First-principles data

BaSrAgBi in F-43m was studied in r²SCAN (remark: doubtful: the gap is so narrow that the bands may be inverted), where its effective mass of electrons equals 0.14 m₀.
Within HSE06, W2AlInO8 in Cm is found to have an average distance between Al and its 6 nearest neighbours of 1.929 Å and an average distance between In and its 6 nearest neighbours of 2.116 Å.